Si8Ge3Sn5 [P1], neutral Ge vacancy (next to 1 Si and 3 Sn), 32-atom cell / DFT-r2SCAN / mean outward shift of the defect site's first shell of neighbours: -0.346 Å / largest shift of a host atom: 0.439 Å
Ti₂AlC [R3̄m, #166], V_Al⁰ defect, 28-atom cell / DFT-r2SCAN / mean outward shift of the defect site's first shell of neighbours: 0.026 Å / largest shift of a host atom: 0.046 Å
ordered LaFeGe₀.₅Si₀.₅ [P4mm, #99], Ge_Si⁰ defect, 24-atom cell / DFT-r2SCAN / mean outward shift of the defect site's first shell of neighbours: 0.021 Å / largest shift of a host atom: 0.033 Å
Zr₅V₂C₂N₅ [P1, #1], v_N⁰ defect (site 5 of 5), 28-atom cell / DFT-r2SCAN / mean outward shift of the defect site's first shell of neighbours: 0.051 Å
Zn₇Se₆Te [Imm2, #44], V_Se⁰ defect (site 2 of 3), 28-atom cell / DFT-PBEsol / mean outward shift of the defect site's first shell of neighbours: -0.320 Å / largest shift of a host atom: 0.834 Å
TiAu₉ [C2/m, #12], V_Au⁰ defect (site 2 of 5), 30-atom cell / DFT-r2SCAN / mean outward shift of the defect site's first shell of neighbours: -0.057 Å / largest shift of a host atom: 0.127 Å
Ti6VSb2 [P-62m], neutral Ti vacancy (13-fold site), 27-atom cell / DFT-r2SCAN / mean outward shift of the defect site's first shell of neighbours: -0.022 Å / largest shift of a host atom: 0.250 Å
CaY₃Pt₈ [P3m1, #156], Y_Pt⁰ defect (site 4 of 4), 36-atom cell / DFT-r2SCAN / mean outward shift of the defect site's first shell of neighbours: 0.018 Å / largest shift of a host atom: 0.280 Å